HSE06+D3 gives ZnInGaO4 (space group P21/m) a magnetic moment of 0.0 μB/atom.
r²SCAN gives AlPd4Ge3 (space group Cm) a magnetic moment of 0.0 μB/atom.
HSE06+D3 predicts that TmOBr (space group P4/nmm) (remark: 4f moments left out) has a magnetic moment of 0.0 μB/atom.
r²SCAN gives TiAl2Ca3Si3O13F2 (space group Cc) a magnetic moment of 0.0 μB/atom.
HSE06 gives TbCrO3 (space group Pnma) (remark: 4f moments left out) a magnetic moment of 0.0 μB/atom.
r²SCAN+rVV10 gives ZnCaF4 (space group I4_1/a) a magnetic moment of 0.0 μB/atom.
r²SCAN gives WUSi (space group Pnma) a magnetic moment of 0.5 μB/atom.
r²SCAN predicts that maleevite (BaSi2B2O8) has a magnetic moment of 0.0 μB/atom.
r²SCAN predicts that La3PbTe2 (space group Immm) has a magnetic moment of 0.0 μB/atom.
r²SCAN predicts that Cd2Ga2O5 (space group R3m) has a magnetic moment of 0.0 μB/atom.
r²SCAN+rVV10 predicts that CsSnSe3 (space group P-1) has a magnetic moment of 0.0 μB/atom.
r²SCAN-L gives Ca6Pd5 (space group C2/m) a magnetic moment of 0.0 μB/atom.
r²SCAN gives AuZn7Ge8As12P4 (space group P1) a magnetic moment of 0.0 μB/atom.
r²SCAN predicts that SnZrO4 (space group Cmmm) has a magnetic moment of 0.0 μB/atom.
r²SCAN+rVV10 gives InLa5Te4 (space group I4/m) a magnetic moment of 0.0 μB/atom.
r²SCAN predicts that Ga6Fe6Ho (space group Immm) (remark: 4f moments left out) has a magnetic moment of 1.0 μB/atom.